crystal & symmetry & theory & remark & direct absorption onset at α = 1 μm⁻¹ [eV] & calculated absorption onset relative to the band gap [eV] & direct absorption onset at α = 10 μm⁻¹ [eV] & α$_{dir}$(589 nm) [per μm] & ideal solar cell efficiency for a 0.5 μm thick absorber with direct absorption only [%] \\
\hline
C$_{3}$H$_{10}$CuO$_{8}$ & #2 & r²SCAN+rVV10 shifted to the HSE06 gap & - & 5.17 & 0.94 & 6.54 & 0.00 & 0.0 \\
C$_{11}$H$_{13}$CrNO$_{5}$S & #2 & r²SCAN+rVV10 shifted to the HSE06 gap & - & 3.19 & 0.02 & 3.41 & 0.00 & 2.8 \\
Ba2SrBi6Ta6O27 & Immm & r²SCAN shifted to the HSE06 gap & - & 4.30 & 0.72 & 4.95 & 0.00 & 0.0 \\
Na$_{3}$CeBr$_{6}$ & #146 & r²SCAN+U shifted to the HSE06 gap & - & 6.28 & 1.43 & 6.43 & 0.00 & 0.0 \\
C$_{18}$H$_{6}$Ca$_{3}$O$_{12}$ & #148 & r²SCAN+rVV10 shifted to the HSE06 gap & - & 4.55 & 0.04 & 4.99 & 0.00 & 0.0 \\
BaBiIO6 & P312 & r²SCAN shifted to the HSE06 gap & - & 4.09 & 0.05 & 4.27 & 0.00 & 0.0 \\
Y[B(OH)$_{4}$](SO$_{4}$)·2H$_{2}$O & #2 & r²SCAN+rVV10 shifted to the HSE06 gap & - & 8.09 & 0.59 & 8.43 & 0.00 & 0.0 \\
FrNaHgSe$_{2}$ & #67 & r²SCAN+rVV10 shifted to the HSE06 gap & - & 3.13 & 0.35 & 3.57 & 0.00 & 3.2 \\
Cs4Mg3Cl10 & I4/mmm & r²SCAN+rVV10 shifted to the HSE06 gap & - & 6.10 & 0.26 & 7.20 & 0.00 & 0.0 \\
Na3SmTm2Se6 & C2/m & r²SCAN+rVV10 shifted to the HSE06 gap & 4f levels left out & 3.56 & 0.93 & 3.67 & 0.00 & 0.9 \\
Na$_{2}$YbMoO$_{4}$(PO$_{4}$) & #73 & r²SCAN shifted to the HSE06 gap & - & 5.00 & 0.02 & 8.73 & 0.00 & 0.0 \\
Cs3K2PuF9 & P-3m1 & r²SCAN shifted to the HSE06 gap & - & 5.66 & 1.68 & 7.72 & 0.00 & 0.0 \\
Bi2S6O21 & P-1 & r²SCAN shifted to the HSE06 gap + SOC & - & 4.82 & 0.03 & 5.03 & 0.00 & 0.0 \\
Na$_{2}$BiScO$_{4}$ & #10 & r²SCAN shifted to the HSE06 gap & - & 3.52 & 0.36 & 4.20 & 0.00 & 1.1 \\
β-calcium metaphosphate & - & r²SCAN shifted to the HSE06 gap & - & 8.14 & 0.57 & 9.24 & 0.00 & 0.0 \\
PbYGaCl6 & P42nm & r²SCAN shifted to the HSE06 gap + SOC & - & 3.45 & 0.08 & 4.47 & 0.00 & 1.4 \\
Mg7NiO8 & P4/mmm & r²SCAN+U shifted to the HSE06 gap & - & 5.53 & 0.20 & 5.59 & 0.00 & 0.0 \\
La$_{3}$BS$_{6}$ & #36 & r²SCAN shifted to the HSE06 gap & - & 3.09 & 0.37 & 3.66 & 0.00 & 4.3 \\
CsRbGeO3 & C2/m & r²SCAN shifted to the HSE06 gap & - & 5.46 & 0.36 & 6.21 & 0.00 & 0.0 \\
Cs2Ba2NpO6 & C2/m & r²SCAN shifted to the HSE06 gap & - & 5.14 & 0.95 & 5.30 & 0.00 & 0.0 \\
ScSbO$_{4}$ & #65 & r²SCAN shifted to the HSE06 gap & - & 4.20 & 0.75 & 6.03 & 0.00 & 0.0 \\
CsLiBaBr$_{4}$ & #11 & r²SCAN+rVV10 shifted to the HSE06 gap & - & 5.83 & 0.42 & 6.23 & 0.00 & 0.0 \\
CaBiO$_{2}$Br & #11 & r²SCAN shifted to the HSE06 gap + SOC & - & 4.44 & 0.26 & 4.59 & 0.00 & 0.0 \\
Ce(IO3)4 & P42/n & r²SCAN+rVV10 shifted to the HSE06 gap & - & 3.20 & 0.06 & 3.33 & 0.00 & 2.8 \\